Calculated properties

N on O's site near the interface of amorphous Al2O3 on amorphous InGa3Zn2O8, 0.7 Å into the amorphous Al2O3 from interface 1, at a site bonded to 3 Al by hybrid DFT (HSE06) (remark: one site in one model; this method missed its lab check; includes rebonding) → vertical trap level ET − EV(a-InGa3Zn2O8) for charge 0 → -1 3.71 eV, E_relax after vertical transition (0 → -1) 1.58 eV, vertical trap level ET − EV(a-InGa3Zn2O8) for charge -1 → 0 0.32 eV, E_relax after vertical transition (-1 → 0) 1.81 eV, total mass-weighted displacement, 0/-1 5.1 amu^½ Å